Calculated properties

Crystal & Symmetry & Functional & Calculated EP at the smallest direct gap [eV] & Calculated absorption onset offset E_onset − Eg [eV] \\
\hline
Na₅As₂H & P4mm & r2SCAN & 3.48 & 0.06 \\